Calculated properties

Calculations on HoRhSi (Pnma) with r2SCAN (remark: metallic, and in good metals electrons carry most of the heat) yield a K/μ of 2.02, a longitudinal wave velocity of 4.96 km/s, a shear sound velocity of 2.71 km/s, a mean sound velocity vm of 3.02 km/s, a Debye temperature (ΘD) of 346 K and an amorphous limit of the lattice thermal conductivity of 0.85 W/(m·K). Calculations on BaCuZn (P6₃/mmc) with r2SCAN yield a lightness in the CIE L*a*b* color space of 84, a CIELAB a* of 0.00, a colour coordinate b* of 9 and a C*ab of 9. Calculations on Pd₂Cu (P6₃/mmc) with r2SCAN yield a reflectivity for light of wavelength 450 nm of 58 %, a reflectivity for light of wavelength 550 nm of 59 %, a reflectivity for light of wavelength 633 nm of 62 % and a reflectivity for light of wavelength 650 nm of 62 %. With r2SCAN, we obtain for La2PtCu3As4 (P-4m2) an Im ε_inter at ħω = 3 eV of 13 and an Im ε_inter at ħω = 5 eV of 8.4. With r2SCAN, we obtain for Ti₃V₂P₃ (P6₃/mcm) a D(EF) of 0.70 per eV per atom. With r2SCAN+U, we obtain for SrEuCu₂S₂F₂ (P4mm) an average on-site plus induced spin moment μs per Eu of 6.99 Bohr magnetons. With r2SCAN, we obtain for Sn₂SiSe₄ (Cm) a non-SOC r2SCAN band gap of 0.57 eV. With r2SCAN, we obtain for Fe₂CoB₂ (P4/mbm) a ħω_p of 4.59 eV, a root-mean-square Fermi velocity of 3.64 ×10⁵ m/s, a ρ0λ product of 10.6 ×10⁻¹⁶ Ω m², a minimum plasma frequency of 4.17 eV, a max. plasma freq. of 5.34 eV and a product of resistivity and electron mean free path along the most favourable axis of 7.98 ×10⁻¹⁶ Ω m². With r2SCAN+rVV10, we obtain for gamma-Sr₂GeSe₄ an elastic modulus c11 of 54.7 GPa, an elastic modulus c12 of 18.1 GPa, an elastic modulus c13 of 30.9 GPa, an elastic modulus c22 of 49.6 GPa, an elastic modulus c23 of 19.0 GPa and an elastic modulus c33 of 72.6 GPa. Calculations on C13H10BrN3O3 (P-1) with r2SCAN+rVV10 yield a H–N nearest-neighbor distance of 1.04 Å, a C–H nearest-neighbor distance of 1.08 Å, a C–O nearest-neighbor distance of 1.22 Å, a C–N nearest-neighbor distance of 1.33 Å, a nearest-neighbour C–C distance of 1.38 Å and a C–Br nearest-neighbor distance of 1.88 Å. Calculations on Ba3PdAu (Amm2) with r2SCAN yield a ħω_p of 1.68 eV, a root-mean-square Fermi velocity of 2.46 ×10⁵ m/s, a ρ0λ product of 50.5 ×10⁻¹⁶ Ω m², a minimum plasma frequency of 1.35 eV, a max. plasma freq. of 2.11 eV and a product of resistivity and electron mean free path along the most favourable axis of 36.9 ×10⁻¹⁶ Ω m². Calculations on BaRh2Al5 (Immm) with r2SCAN yield an unscreened plasma energy of the conduction electrons of 4.61 eV, a smallest principal Drude plasma energy ħω_p of 3.80 eV, a lowest volume plasmon energy Ep of 12.82 eV, a LSPR quality factor −ε′/ε″ (λ = 633 nm) of 0.59, a solar absorptance of an opaque sample of 39 % and a visible transmittance T_vis at a film thickness of 10 nm of 41 %. With r2SCAN, we obtain for Ba₄Ag₂Ga (R-3m) a total magnetic moment per atom of 0.05 μB/atom. Calculations on CaMn2Ge2 (I4/mmm) with r2SCAN yield an elastic modulus c11 of 142 GPa, an elastic modulus c12 of 11.1 GPa, an elastic modulus c13 of 38.3 GPa, an elastic modulus c33 of 147 GPa, an elastic modulus c44 of 46.8 GPa and an elastic modulus c66 of 36.4 GPa. With r2SCAN, we obtain for Sc₆C₂NS₃ (C2/m) a number of 3p electrons per sulfur atom in filled states of 4.8 and an occupied S 3p band center relative to the Fermi level of -4.73 eV. Calculations on VHSe (P21/m) with r2SCAN+rVV10 yield an Im ε_inter at ħω = 0.5 eV of 27, an Im ε_inter at ħω = 0.75 eV of 18, an Im ε_inter at ħω = 1 eV of 20, an Im ε_inter at ħω = 1.25 eV of 8.9, an Im ε_inter at ħω = 1.5 eV of 8.5 and an Im ε_inter at ħω = 2 eV of 7.4. With r2SCAN, we obtain for In₅Bi (Cmmm) a number of 5s electrons per indium atom in filled states of 1.4, an occupied In 5s band center relative to the Fermi level of -4.41 eV, a number of 5p electrons per indium atom in filled states of 1.6, an occupied In 5p band center relative to the Fermi level of -3.57 eV, a number of 6s electrons per bismuth atom in filled states of 1.8 and an occupied Bi 6s band center relative to the Fermi level of -10.61 eV. With r2SCAN+U, we obtain for Co₂Sc₂O₇ (I4₁/a) an electric field gradient Vzz at Co of 13.7 ×10²¹ V/m², a ηQ(Co) of 0.97, an absolute value of the nuclear quadrupole coupling constant of cobalt of 139 MHz, a highest pure quadrupole resonance frequency of cobalt of 26.9 MHz, an electric field gradient Vzz at Sc of -5.11 ×10²¹ V/m² and a ηQ(Sc) of 0.24. Calculations on C12H13N3O6 (P21) with r2SCAN+rVV10 yield a cell volume per atom of 8.8 Å^3/atom. Calculations on BaCaAl₄O₈ (P-31m) with r2SCAN yield an Al–O nearest-neighbor distance of 1.75 Å, a Ca–O nearest-neighbor distance of 2.39 Å and a Ba–O nearest-neighbor distance of 2.92 Å. Calculations on Na₃Ca₂NpSe₆ (C2/m) with r2SCAN+rVV10 yield a Np–Se nearest-neighbor distance of 2.75 Å, a Ca–Se nearest-neighbor distance of 2.94 Å and a Na–Se nearest-neighbor distance of 2.95 Å. Calculations on Na₂(NH₃)H₂ (Cm) with r2SCAN+rVV10 yield an E above hull of 60 meV atom⁻¹, a cohesive energy per atom of 2.62 eV atom⁻¹ and a mass density of 1.14 g/cc. Calculations on Sc₄Sn₃ (I-43d) with r2SCAN yield an elastic modulus c11 of 148 GPa, an elastic modulus c12 of 37.1 GPa and an elastic modulus c44 of 35.9 GPa. Calculations on Cs₃Pm₂YS₆ (C2/m) with HSE06 (remark: 4f levels left out) yield a computed minimum vertical gap between the valence and conduction bands of 3.30 eV. With HSE06, we obtain for ErMgInS₄ (Imma) (remark: 4f levels left out) a computed band-gap energy of 1.71 eV. Calculations on ZrRuSi (P-62m) with r2SCAN yield an Im ε_inter at ħω = 3 eV of 21 and an Im ε_inter at ħω = 5 eV of 10. With r2SCAN, we obtain for La₄Pt₆O₁₉ (I23) a Js of 0.063 T and a spin polarization at the Fermi level of -99 %. With r2SCAN+rVV10, we obtain for Ca₆PtBi₂ (P-62m) a computed energy gap including spin-orbit interaction of 0.00 eV. Calculations on CsLiCu₂I₄ (I222) with r2SCAN+rVV10 yield a DOS effective mass md* of the conduction band of 0.58 m_0, an effective density of states at the conduction band edge at room temperature of 1.1e+19 cm^-3, an energy offset of the second conduction band from the first of 0.53 eV, a hole effective mass of 1.8 m_0, a hole DOS mass mdh of 1.8 m_0 and an effective DOS Nv (T = 300 K) of 6.2e+19 cm^-3. With r2SCAN, we obtain for Mg₂InTaN₄ (I-42m) an E above hull of 66 meV atom⁻¹, a cohesive energy per atom of 5.07 eV atom⁻¹, a mass density of 6.06 g/cc and a formation energy with SOC of -0.950 eV atom⁻¹. With r2SCAN, we obtain for Rb₂SrAs₂O₇ (C2/c) a formation energy from the elements of -2.05 eV atom⁻¹. With r2SCAN+rVV10, we obtain for Tl₂TcBr₄Cl₂ (C2/m) an AFM ordering temperature (TN) of 23 K, a mean-field ordering temperature of 37 K, a Weiss temperature θW of -81 K, a magnon bandwidth of 10 meV, a largest spin-wave velocity of 7.4 km/s and a minimum spin-wave velocity of 1.8 km/s.